Q: What does BLYP give for Mg3HgTe4 (#215)?
A: The V/N is 36.8 Å^3/atom.